Calculated properties

| formula | space group | system | method | enthalpy relative to the P4mm structure [meV/atom] |
|---|---|---|---|---|
| orthorhombic CuInO₂ (copper indium oxide) | Pna2₁ | external pressure of 8 GPa | PBE+D4 | -113.4 |